Task: estimate the transition-state theory on rev-vdW-DF2//r²SCAN+rVV10 result for the reaction SnH3* → SnH* + H2(g) (elimination from an adsorbed fragment; the group's H leaves with one of its own H atoms) at two bonded surface atoms (Ge-SnH3 and Ge-H) on hydrogen-passivated silicon (110) surface outside the reaction site (1.25 nm² surface cell) (remark: not checked against measurements; a higher saddle may lie on the way; the surface rearranged as it relaxed).
Answer: log10 of the rate constant in s⁻¹ at 400 °C 4.6, log10 of the rate constant in s⁻¹ at 600 °C 6.5, log10 of the rate constant in s⁻¹ at 800 °C 7.8 and log10 of the rate constant in s⁻¹ at 1000 °C 8.6

Task: estimate the transition-state theory on HSE06-D3(BJ)//r²SCAN+rVV10 result for the etch step (*Si)SiF3 → *SiF + SiF2(g) (SiF2 leaving; once the site has reacted with 2 F2) on F-terminated Si(111) with one F per top-layer Si atom (1.15 nm² surface cell) (remark: r2SCAN+rVV10 missed its lab check on barriers; an adsorbed atom starts beneath the surface; the products lie above the transition state; the saddle may be that of another motion).
Answer: log10 of the rate constant for crossing the barrier (in s⁻¹) at 25 °C -20.4, log10 of the rate constant for crossing the barrier (in s⁻¹) at 250 °C -5.8 and log10 of the rate constant for crossing the barrier (in s⁻¹) at 600 °C 1.9

Q: What does transition-state theory on HSE06-D3(BJ)//r²SCAN+rVV10 with a ωB97M-V cluster correction give for the etch step (*N)SiF3 + HF(g) + NH3(g) → *NH + NH3(g) + SiF4(g) (HF breaking the last Si-N back bond, with NH3 as the proton's relay; once the site has reacted with 2 HF) on β-phase Si$_{3}$N$_{4}$ (0001) surface functionalized with OH at 6.0 groups/nm² and NH at 6.0 groups/nm² (1.50 nm² surface cell) (remark: r2SCAN+rVV10 missed its lab check on barriers; a lower adsorbed state, with the proton already passed, may exist; a proton is already shared or passed in the adsorbed state; the surface is metastable, as it has a lower form)?
A: The base-10 logarithm of the first-order rate constant in s⁻¹ for reaction of the adsorbed reactant at 25 °C is -8.4, the base-10 logarithm of the first-order rate constant in s⁻¹ for reaction of the adsorbed reactant at 250 °C is 0.5 and the base-10 logarithm of the first-order rate constant in s⁻¹ for reaction of the adsorbed reactant at 600 °C is 5.3.

Task: estimate the transition-state theory on HSE06-D3(BJ)//r²SCAN+rVV10 with a ωB97M-V cluster correction result for the reaction O-H* + SiH3(NiPr2) → O-SiH2(NiPr2)* + H2 (first ligand exchange) on α-cristobalite SiO2(101) with 4.9 single silanols per nm² (1.63 nm² cell) (remark: r2SCAN+rVV10 missed its lab check on barriers).
Answer: log10 of the first-order rate constant in s⁻¹ for barrier crossing from the adsorbed state at 100 °C -10.3, log10 of the first-order rate constant in s⁻¹ for barrier crossing from the adsorbed state at 200 °C -5.6, log10 of the first-order rate constant in s⁻¹ for barrier crossing from the adsorbed state at 300 °C -2.5 and log10 of the first-order rate constant in s⁻¹ for barrier crossing from the adsorbed state at 400 °C -0.4

Task: estimate the transition-state theory on rev-vdW-DF2//r²SCAN+rVV10 result for the ligand transfer F* + AlCl(CH3)2 → CH3* + AlFCl(CH3), which hands CH3 to a top Al atom (originally bonded to 2 O and 2 F) on amorphous-phase Al$_{2}$O$_{3}$, θ(F) = 7.2 nm⁻² (1.11 nm² surface cell) (remark: r2SCAN+rVV10 missed its lab check on barriers; a higher saddle may lie on the way; one patch of a glass that a learned potential made; the products lie above the transition state; the surface is metastable, as it has a lower form).
Answer: log10 of the first-order rate constant in s⁻¹ for reaction of the adsorbed reactant at 150 °C 1.5, log10 of the first-order rate constant in s⁻¹ for reaction of the adsorbed reactant at 250 °C 3.6 and log10 of the first-order rate constant in s⁻¹ for reaction of the adsorbed reactant at 350 °C 5.0

Q: What does transition-state theory on HSE06-D3(BJ)//r²SCAN+rVV10 give for the reaction NH2* → NH* + H* (decomposition of an adsorbed fragment; the group's H moves to a surface N atom that is three or more bonds from its site, and its N atom bonds to a surface Ga atom that is two bonds from its site) at two bonded surface atoms (Ga-NH2 and N-H) on otherwise clean (10$\bar{1}$0)-oriented GaN surface (1.32 nm² surface cell) (remark: r2SCAN+rVV10 missed its lab check on barriers)?
A: The log10 k (s⁻¹) for barrier crossing starting from an intermediate, 700 °C is 5.5, the log10 k (s⁻¹) for barrier crossing starting from an intermediate, 900 °C is 6.7 and the log10 k (s⁻¹) for barrier crossing starting from an intermediate, 1100 °C is 7.6.

Task: estimate the transition-state theory on rev-vdW-DF2//r²SCAN+rVV10 result for the ligand transfer F* + AlH(CH3)2 → H* + AlF(CH3)2, which hands H to a top Zn atom (originally bonded to 4 F and 1 O) on fluorinated (10$\bar{1}$0)-oriented wurtzite ZnO, fluorine areal density 11.9×10¹⁴ cm⁻² (1.34 nm² surface cell) (remark: r2SCAN+rVV10 missed its lab check on barriers; a lower path may exist; the products lie above the transition state; the surface is metastable, as it has a lower form).
Answer: log10 of the first-order rate constant in s⁻¹ for reaction of the adsorbed reactant at 150 °C 8.9, log10 of the first-order rate constant in s⁻¹ for reaction of the adsorbed reactant at 250 °C 9.8 and log10 of the first-order rate constant in s⁻¹ for reaction of the adsorbed reactant at 350 °C 10.4

Q: What does transition-state theory on rev-vdW-DF2//r²SCAN+rVV10 give for the etch step *NbF3 + *F → NbF4(g) (the Nb is an adatom, and takes F from the terrace) on Nb(110) with 7.3 F/nm² on the terrace (1.23 nm² surface cell) (remark: not checked against measurements; the products lie above the transition state; the saddle may be that of another motion)?
A: The log10 of the rate constant for crossing the barrier (in s⁻¹) at 25 °C is 8.4, the log10 of the rate constant for crossing the barrier (in s⁻¹) at 250 °C is 10.5 and the log10 of the rate constant for crossing the barrier (in s⁻¹) at 600 °C is 11.6.

Q: What does transition-state theory on rev-vdW-DF2//r²SCAN+rVV10 give for the ligand transfer F* + TiCl4 → Cl* + TiFCl3, which hands Cl to a top Al atom (originally bonded to 5 F) on α-AlF$_{3}$(11$\bar{2}$0) (1.39 nm² surface cell) (remark: r2SCAN+rVV10 missed its lab check on barriers; a higher saddle may lie on the way; a ligand has nearly transferred in the adsorbed state; a lower path may exist; the products lie above the transition state)?
A: The log10 of the first-order rate constant in s⁻¹ for reaction of the adsorbed reactant at 150 °C is 6.6, the log10 of the first-order rate constant in s⁻¹ for reaction of the adsorbed reactant at 250 °C is 7.6 and the log10 of the first-order rate constant in s⁻¹ for reaction of the adsorbed reactant at 350 °C is 8.3.

Task: estimate the transition-state theory on RPBE//r²SCAN+rVV10 result for the reaction PH2* → PH* + H* (decomposition of an adsorbed fragment; the group's H moves to a surface C atom that is bonded to its site) at two bonded surface atoms (Si-PH2 and bare C) on otherwise H-covered 4H-SiC(11$\bar{2}$0) (1.07 nm² surface cell) (remark: r2SCAN+rVV10 missed its lab check on barriers).
Answer: log10 of the rate constant in s⁻¹ at 1100 °C 9.7, log10 of the rate constant in s⁻¹ at 1350 °C 10.2 and log10 of the rate constant in s⁻¹ at 1600 °C 10.6

Task: estimate the transition-state theory on RPBE//r²SCAN+rVV10 result for the reaction PH3(g) → PH2* + H* (dissociative adsorption; PH2 goes to the Si atom and H to the Ga atom) at the two atoms of one dimer (bare Si and bare Ga) on bare Si(001)-2×1 surface (2.36 nm² surface cell) (remark: r2SCAN+rVV10 missed its lab check on barriers; the adsorbed state is at another site).
Answer: log₁₀ of the first-order rate constant for reaction from the adsorbed state, in s⁻¹, at 400 °C 5.3, log₁₀ of the first-order rate constant for reaction from the adsorbed state, in s⁻¹, at 600 °C 7.0, log₁₀ of the first-order rate constant for reaction from the adsorbed state, in s⁻¹, at 800 °C 8.1 and log₁₀ of the first-order rate constant for reaction from the adsorbed state, in s⁻¹, at 1000 °C 8.8

Q: What does transition-state theory on rev-vdW-DF2//r²SCAN+rVV10 give for the reaction Al (second layer) + Si (top layer) → Al (top layer) + Si (second layer) (direct exchange between the top two layers; the two bonded atoms swap places directly, with no adatom or vacancy to help) on clean Si(001)-2×1, strained by −3.0% in its plane (2.22 nm² cell) (remark: not checked against measurements; its electronic state is in doubt; the reference surface relaxed to a lower form)?
A: The log10 of the rate constant in s⁻¹ at 400 °C is 7.0, the log10 of the rate constant in s⁻¹ at 600 °C is 8.5, the log10 of the rate constant in s⁻¹ at 800 °C is 9.5 and the log10 of the rate constant in s⁻¹ at 1000 °C is 10.1.